WTa (Cmmm), lattice parameters set to HfW values | PBEsol | average DOS within approximately ±0.2 eV of the Fermi level: 0.861 states/eV per atom | average Fermi velocity: 5.631 10⁵ m/s
PbPS3, isolated sheet, isotropic in-plane strain of +4% | PBE | EA: 4.50 eV
GeZrO4 (P-4m2), lattice parameters set to HfZrO4 values | HSE03 | calculated bandgap energy: 1.18 eV
Pb3Si3C4Ge2 (P3m1), -1% uniaxial deformation along [1-100] | LDA | average DOS within approximately ±0.4 eV of the Fermi level: 0.184 states/eV per atom